DFT results

bimolecular gas-phase exchange Ti(CH₃)Cl₃ + Al(C₂H₅)₃ → Ti(C₂H₅)(CH₃)Cl₂ + Al(C₂H₅)₂Cl by ωB97X-D3(BJ) -> bond length r(Ti–Cl) (reactant 1, reacting bond) 2.17 angstrom, Mayer bond order (MBO) of the reactive Ti–Cl bond in the first reactant 1.15, Hirshfeld partial charge on the Ti atom of the first reactant 0.45 e, separation between the Al and C atoms of the second reactant's reacting bond 1.96 angstrom, BO_Mayer(Al–C) of the reacting bond in reactant 2 1.03, Hirshfeld charge on Al in the second reactant 0.57 e
the gas-phase ligand exchange TiH(CH3)Cl2 + SiH4 → TiH2(CH3)Cl + SiH3Cl by ωB97X-D3(BJ) -> bond length r(Ti–Cl) (reactant 1, reacting bond) 2.18 angstrom, Mayer bond order (MBO) of the reactive Ti–Cl bond in the first reactant 1.11, Hirshfeld partial charge on the Ti atom of the first reactant 0.47 e, separation between the Si and H atoms of the second reactant's reacting bond 1.48 angstrom, BO_Mayer(Si–H) of the reacting bond in reactant 2 0.96, Hirshfeld charge on Si in the second reactant 0.29 e
transition state of the gas-phase ligand metathesis of Ti(CH₃)Cl₃ with Al(C₂H₅)₃ yielding Ti(C₂H₅)(CH₃)Cl₂ and Al(C₂H₅)₂Cl, reaction step 1 of 2 on the singlet potential energy surface by ωB97X-D3(BJ) -> r(Ti–Cl) of the scissile bond 2.25 angstrom, titanium-chlorine bond order from Mayer analysis for the bond that the reaction breaks 0.90, r(Al–C) of the scissile bond 1.98 angstrom, aluminum-carbon bond order from Mayer analysis for the bond that the reaction breaks 0.98, Ti–C distance (bond formed in the reaction) 3.30 angstrom, MBO of the Ti–C bond that forms in the reaction 0.06